DFT results

Compound, Case, Method, Remark, Segregation energy relative to the film center (negative if favorable) [eV per La]
"freestanding Hf0.5Zr0.5O2 membrane with (101) faces and 6 cation layers, derived from the tetragonal P42/nmc polymorph", "indexed on a 3.6 × 3.6 × 5.2 Å cell, Hf and Zr in alternate planes, bare, doped with 1 La for Hf and 1 F for O per 45 Å² cell, dopants in the second cation layer", LDA on r2SCAN+rVV10 geometries, the same calculation in r2SCAN+rVV10 missed its lab check; includes a move of the F to the surface; the doped film is only metastable with the dopants in the middle, -0.278
"free-standing ZrO2 slab (parent phase: monoclinic P21/c, orientation: (001), cation layers: 6)", "2×1 surface cell, unpassivated surfaces, 1 La_Zr and 1 F_O co-doping per 54 Å² supercell, dopants in the first (outermost) cation layer", r2SCAN on r2SCAN+rVV10 geometries, the same calculation in r2SCAN+rVV10 missed its lab check, -1.842
"freestanding HfO2 membrane with (111) faces and 6 cation layers, derived from the polar oIII polymorph (Pca2_1)", "polar axis c, with 1 × (OH⁻ added on the positive face and H⁺ added on the negative face), doped with 1 La for Hf and 1 interstitial H per 45 Å² cell, dopants in the outermost cation layer at the polarization's negative face", PBEsol on r2SCAN+rVV10 geometries, the same calculation in r2SCAN+rVV10 missed its lab check, -2.171